Simulation summary

Pd6SnSb (P4/mmm, no. 123) | r²SCAN | average atomic basin volume of palladium from Bader analysis 16.0 Å3 | average atomic basin volume of tin from Bader analysis 15.6 Å3 | average atomic basin volume of antimony from Bader analysis 17.3 Å3